First-principles data

compound, space group, system, functional, remark, result
Nb₂MoO₈ (niobium molybdenum oxide), "P1, #1", +2.4% biaxial strain in the (001) plane, DFT-HSE06, -, computed lowest direct band-gap energy E_dir 4.034 eV
CsAuC2, P4/mmm, -, DFT-HSE06, -, lowest zone-center optical phonon frequency (negative if imaginary) 23.15 cm⁻¹
Sr₅Mg intermetallic, "P-62m, #189", -, HISS+SOC, -, computed energy band gap 0.00 eV
Ag₂PbBr₄ (silver lead bromide), "C2/m, #12", -, DFT-PBEsol, -, a-axis lattice constant 13.40 Å; lattice parameter b 4.482 Å; c 7.469 Å; ρ 5.674 g/cc; average distance from each atom to its closest neighbor 2.656 Å; conventional unit-cell parameter β 104.3 degrees
La₂OS₂, "Ibam, #72", -, DFT-PBEsol, -, lowest zone-center optical phonon frequency (negative if imaginary) 89.77 cm⁻¹
BaHfSb₂ (barium hafnium antimonide), "R-3m, #166", -, DFT-r2SCAN, -, ρ 7.193 g/cc; average distance from each atom to its closest neighbor 3.084 Å; a-axis lattice constant 4.362 Å; c 23.51 Å; average of the 3 shortest interatomic distances from the Sb site 2.961 Å
LiNbPtHg, F-43m, -, WC, -, electron effective mass 2.30 m_0
VIr3, P63/mmc, -, r2SCAN+SOC, doubtful, D(E) averaged from about 0.2 eV below to about 0.2 eV above EF 0.365 states/eV per atom
Nb2Ru, P-3m1, -, SCAN+rVV10, -, computed energy band gap 0.00 eV
Rb₂AgF₅ (rubidium silver fluoride), "P4/mmm, #123", -, DFT-PBEsol, -, lowest zone-center optical phonon frequency (negative if imaginary) 44.22 cm⁻¹
WMo5, C2/m, -, EAM (force field), -, V/N 15.7 Å3/atom
Ta₂RhNiCu₂Al₂, "P-4m2, #115", on the lattice of Hf2RhNiCu2Al2, DFT-r2SCAN, -, basal-plane resistivity due to electron-phonon scattering at 300 K 54.31 μΩ·cm; c-axis ρe-ph at 300 K 62.20 μΩ·cm; λep 0.444; electron mean free path λ (300 K) 4.142 nm
ordered Mg₀.₅Zn₀.₅, "Cmcm, #63", -, DFT (LDA), -, V/N 16.9 Å3/atom
ZrPt₂S₂Se₄, "C2/m, #12", -, r2SCAN+rVV10, -, lowest zone-center optical phonon frequency (negative if imaginary) -61.10 cm⁻¹
RhSc3S6, R-3, -, DFT-PBEsol, -, V/N 19.0 Å3/atom
WMo₂AlC₂ (tungsten molybdenum aluminum carbide), "P6₃/mmc, #194", -, DFT-r2SCAN, -, formation enthalpy -0.03 eV atom⁻¹
InGaAl₂Sb₂As₂, "Cm, #8", -, OFR2, -, D(E) averaged from about 0.4 eV below to about 0.4 eV above EF 0.431 states/eV per atom
In₆SbPTe₄, "C2/m, #12", -, DFT-PBEsol, -, formation enthalpy -0.21 eV atom⁻¹
ScTi5, P-62m, -, DFT-HSE06, -, computed energy band gap 0.00 eV
GeTiO₄, "Cc, #9", -, HSE12, -, computed energy band gap 6.87 eV
SrMgTe2, R-3m, -, MACE-MPA-0 (machine-learned potential), -, V/N 31.7 Å3/atom
Hf₂N₂Se, "P6₃/mmc, #194", -, PET-OMAD-S (machine-learned potential), -, Voigt–Reuss–Hill shear modulus 80.17 GPa; Young's modulus (Voigt–Reuss–Hill average) 206.7 GPa; c11 279.9 GPa; c12 138.4 GPa; c13 91.88 GPa; c33 271.9 GPa
PtCo₂Si₂ (platinum cobalt silicide), "P4/mbm, #127", -, MACE-MPA-0 (machine-learned potential), -, formation enthalpy -0.48 eV atom⁻¹
Al₄PAs₂Sb, "Pmm2, #25", -, DFT-PBEsol, doubtful, one-third of the trace of the high-frequency dielectric tensor 10.05; zero-frequency electronic refractive index (directional average) 3.170